{"formula": "Cu(111) with 25% of its top-layer atoms replaced by Pd", "xc": "r²SCAN+rVV10", "remark": "the added element's arrangement is assumed", "d-band centre of top-layer Cu with respect to E_F [eV]": -2.49, "d-band centre of top-layer Pd with respect to E_F [eV]": -2.48}